| Crystal | Symmetry | Case | Functional | Remark | Result |
|---|---|---|---|---|---|
| BaAuAgGe<sub>2</sub> | I-4m2, #119 | (100) slab, 6.9 Å film | r²SCAN | - | mean density of states in a window of roughly ±0.2 eV centred on E<sub>F</sub> 0.505 states/eV per atom |
| VFeNiZn<sub>3</sub> | I4/mmm, #139 | - | GGA-PBEsol | doubtful | average volume per atom 12.3 Å³ per atom |
| BaMg<sub>2</sub>PtAu | I4mm, #107 | - | HSEsol | - | calculated band gap 0.00 eV |
| Sc<sub>2</sub>CoAs | Amm2, #38 | - | PET-OMat-S (machine-learned potential) | - | Hill shear modulus 48.57 GPa; polycrystalline Young's modulus (Hill) 125.8 GPa; Poisson's ratio (Voigt–Reuss–Hill average) 0.295; v<sub>L</sub> (polycrystal) 5.626 km/s; S-wave velocity of the polycrystalline material 3.032 km/s; Debye characteristic temperature from elastic data 387.5 K |